ordered Hf₀.₈₇₅Ti₀.₁₂₅O₂ in P-1
functional: r2SCANh
magnetic moment: 0.00 μ_B/atom

VMo2O6 in P42/mnm
functional: r²SCAN
1/α at 30.4 nm (TDDFT): 10.5 nm
1/α at 58.4 nm (TDDFT): 7.2 nm
TD-DFT reflectivity R at λ = 30.4 nm: 1.35 %
TD-DFT reflectivity R at λ = 58.4 nm: 9.48 %

AgPt₂Mg₄ in R-3m
functional: G0W0@r2SCAN
excited-electron lifetime at 2 eV from one-shot GW: 6.7 fs
single-shot GW inelastic MFP of excited electrons at 2 eV: 6.7 nm
single-shot GW inelastic MFP of excited electrons at 5 eV: 1.84 nm
hot-hole lifetime at 2 eV (G0W0): 9.2 fs
inelastic mean free path (IMFP) of 2 eV holes from G₀W₀: 4.3 nm

Sc₃SbTe₂ in Immm
functional: r2SCAN+rVV10
shear modulus: 38 GPa
Young's modulus: 96 GPa